Calculated properties

KHBr2 (R-3m, rhombohedral) was studied in BEEF-vdW, where its formation enthalpy equals -1.11 eV atom⁻¹.